At the r2SCAN level, the (100) CaSrTe4 surface in P4/nbm, no. 125 (film 10.3 angstroms in thickness) shows an electron affinity of 3.84 eV.

According to OFR2, Al2GaIr6Zn3 in Cmmm, no. 65 has a density of states within about 0.4 eV of the Fermi level of 0.278 states/eV per atom.

According to AM05, the neutral nitrogen interstitial in AlNiRh2 in P4/mmm, no. 123 (relative to the pure elements, supercell of 32 atoms) (remark: doubtful: it includes the strain energy of another functional's geometry) has a formation energy of 0.68 eV.

According to r2SCAN, the (010) surface of K3Na2I5 in Immm (3.4 Å film) has a theoretical band gap of 4.58 eV.